DFT results

At the HSE06 (partly with r²SCAN force constants) + T-matrix level, tin on the carbon site (SnC) in 4H-silicon carbide (4H polytype, hexagonal (h) C site, charge +1, 1 unpaired electron) (remark: not checked against measurements; the defect's scattering is probably a little low; a weak resonance can come from the cell's size; leaves out scattering by the defect's spin or reorientation; rough, as its electronic state depends on the k-points) shows a resonant phonon-scattering frequency of 3.5 THz.
According to r²SCAN + T-matrix, gallium at a substitutional site (GaSi) in diamond cubic silicon (charge -1) (remark: not checked against measurements) has a resonant phonon-scattering frequency of 3.1 THz.
According to PBEsol (partly with r²SCAN force constants) + T-matrix, bismuth at a substitutional site (BiC) in diamond (carbon) (charge +1) (remark: not checked against measurements; from a small supercell, whose images affect the defect strongly) has a resonant phonon-scattering frequency of 4.8 THz.